Computed values

Q: What does RPBE//r2SCAN+rVV10 give for the reaction Ga(NMe3)* + NMe3(g) → Ga(NMe3)2* at a top Ga atom (originally bonded to 5 F) on GaF3(01-12) at its fivefold site (A = 2.01 nm² per surface cell) (remark: not checked against measurements; a state may be metastable)?
A: The ligand uptake energy (negative = exothermic) is 0.74 eV.

Q: What does PBEsol ΔSCF on r2SCAN+rVV10 geometries give for a Cl atom (bonded to W; Cl-W 2.30 Å) of intact adsorbed WOCl4 on Ir(111), with a quarter layer of O in fcc hollows (2×2) (coverage 0.98 per nm²) (remark: not checked against measurements; partly dissociated, with a bond stretched by over 18%; at best metastable, as a reacted form is lower; a bond of the surface opens)?
A: The Cl 2p3/2 binding energy shift relative to Cl bonded to W in gas-phase WOCl4 (work function of the adsorbate-free surface added) is -2.53 eV.

Q: What does PBEsol give for La,Mo co-doped antipolar orthorhombic Pbca ZrO2 with 12.5% La and 6.25% Mo on the cation sites (σ = 0, single SQS configuration, Zr26La4Mo2O64) (remark: not checked against measurements)?
A: The smallest pseudocubic lattice constant is 5.107 Å, the intermediate edge length of the pseudocubic cell is 5.142 Å and the longest pseudocubic axis is 5.304 Å.

Task: estimate the RPBE on rescaled r2SCAN geometries result for a nitrogen interstitial (N_{i}) in Re (No. 194) (lowest-energy site, N coordinated by 6 Re, N from NH3 with H2 released) (remark: the same calculation in r2SCAN missed its lab check on heats of solution).
Answer: solution energy without ZPE correction 1.51 eV and E_sol incl. r2SCAN ZPE 1.12 eV

Task: estimate the PBEsol on HSE06 geometries result for a pair made of a boron dopant on a magnesium site and a boron dopant on a magnesium site (BMg–BMg) in MgO (No. 225) (charge -1, spin 1/2, about C2v symmetry, nucleus: Mg with 6 O at 1.91 to 2.14 Å, 4.4 Å from the atom with the most spin, mean of 2 alike) (remark: the isotropic part lacks core polarization).
Answer: ²⁵Mg Fermi contact term a_iso -6.68 MHz and ²⁵Mg axial hyperfine parameter b (A∥ = a + 2b) -0.43 MHz

Q: What does LAK ΔSCF on r2SCAN geometries give for an O atom (neighbours Zn at 1.84 Å (which has 4 O), Zn at 1.88 Å (4 O), Zn at 1.89 Å (4 O); 3.46 Å from the defect) at an O vacancy holding one H (charge -1; as H on metal; the missing O was bonded to 4 Zn; nearest metals Zn at 1.6 Å, Zn at 1.8 Å, Zn at 2.1 Å, Zn at 2.3 Å and Zn at 3.1 Å) in amorphous Ga-Zn oxide (Ga:Zn = 1:5) (remark: not checked against measurements; a learned potential made the glass; it may ionize in a larger cell; metals trap two of the electrons, and in HSE06 such forms are almost never as stable as charge +1; without the cell's charged background, about 0.2 eV higher per unit of positive charge)?
A: The O 1s BE shift vs. mean O BE of the defect-free film is -0.73 eV.

Q: What does rev-vdW-DF2 on r2SCAN+rVV10 geometries give for the reaction Hf-O + CH3OH → Hf-OCH3 + H-O of one molecule with one Hf-O bond in amorphous-phase HfSiO4 (for a single site chosen for its low-energy transition state, bond length 1.98 Å, the Hf under attack bound to 6 O and the departing O to 1 Si and 1 Hf at 142° to that bond) (remark: the same calculation in r2SCAN+rVV10 missed its lab check on reaction energies; a learned potential made the glass; other bonds change too; the search is unsure in glasses with a metal; the attacked bond doesn't fully break)?
A: The ΔrE relative to the infinitely separated molecule and glass, negative if exoergic is -1.01 eV.

Task: estimate the rev-vdW-DF2 with HSE06 band edges result for Sn on Zn's site in MgZn7Se8 (F-43m) (an ordered alloy, on the 4b site with 4 Se neighbours at a mean 2.47 Å, with the pure elements as reservoirs) (remark: not checked against measurements).
Answer: formation energy with the Fermi level at midgap 1.72 eV and lowest-formation-energy charge state at midgap 1 e

Q: What does HSE06-D3(BJ)//r2SCAN+rVV10 give for the etch step (*N)3Si(NH2) + HF(g) + HF(g) → (*N)2SiF(NH2) + *NH + HF(g) (HF breaking the Si-N back bond, with a second HF as the proton's relay) on amorphous Si3N4 with 4.3 NH2 and 4.3 NH per nm² (initial first coordination shell of one Si: four N neighbors at 1.73, 1.73, 1.79, 1.79 Å, in-plane cell area 1.16 nm²) (remark: r2SCAN+rVV10 missed its lab check on barriers; a higher saddle may lie on the way; its edge-sharing tetrahedra may be unusually reactive; one patch of a glass that a learned potential made; one site of one small amorphous model; the saddle may be that of another motion; the surface is metastable, as it has a lower form)?
A: The intrinsic activation energy (relative to the adsorbed reactant) is 0.91 eV.

Q: What does r2SCAN give for vacancy-assisted calcium migration in OsAl (No. 221) (substitutional on the Al site, paired with V_Al) (remark: not checked against measurements; an upper bound; activation energies built on it missed their lab check)?
A: The barrier to long-range 3D migration is 4.62 eV and the maximum saddle-point energy of the dopant-moving jumps, with the lowest dopant–vacancy pair as zero is 3.36 eV.

Q: What does r2SCAN give for Sn (I41/amd) (white-tin-type structure, in tension along [001], other stresses relaxed) (remark: past the first instability in r2SCAN)?
A: The ε_trans along [100] at ε_axial = +20% is -4.5 %.

Task: estimate the HISS result for an iron interstitial (Fe_{i}) in monoclinic HfO2 (spin state with total moment 4 μB for defect charge +2 and 3 μB for defect charge +1) (remark: such values missed their lab check).
Answer: PL band width W(0 K) for electron capture by the +2 state 0.52 eV

Q: What does ωB97M-V/SMD//B3LYP-D4 give for the initial TS of water-driven Si–N bond breaking in Si(NH2)3–NH2 (silicon nitride cluster model) in aqueous solution (4 further explicit waters, in pure water, associative path; at this point: Si-O forms)?
A: The Wiberg bond order between the central Si and the leaving N is 0.80, the IAO charge on the central Si atom is 1.74 e, the q_IAO(leaving N) is -1.01 e and the Wiberg bond index of the forming Si–O bond is 0.14.

Q: What does PBEsol on r2SCAN geometries give for vacancy-assisted calcium migration in RhAl (No. 221) (substitutional on the Rh site, paired with V_Rh) (remark: the same calculation in r2SCAN missed its lab check; may not be converged with the cell's size; an upper bound)?
A: The activation energy for diffusion with a frozen-in vacancy concentration is 3.34 eV.

Q: What does detailed balance with unit sticking on rev-vdW-DF2 give for CH3F adsorbed on Si-terminated ZrSi2(021) (c < a < b) (remark: this method missed its lab check on binding energies)?
A: The desorption rate constant at 200 °C, log10(k/s⁻¹) is 12.3, the desorption rate constant at 300 °C, log10(k/s⁻¹) is 12.6 and the desorption rate constant at 400 °C, log10(k/s⁻¹) is 12.8.

Q: What does r2SCAN give for a fluorine interstitial (F_{i}) in IrSi (No. 62) (F pushes one Si aside and takes its lattice position, HF/H2 atmosphere at 1 bar of each gas, barring compound formation) (remark: not checked against measurements)?
A: The base-10 logarithm of the solid solubility of fluorine at 100 °C in atoms per matrix atom is -48.4, the base-10 logarithm of the solid solubility of fluorine at 400 °C in atoms per matrix atom is -28.9 and the base-10 logarithm of the solid solubility of fluorine at 800 °C in atoms per matrix atom is -19.8.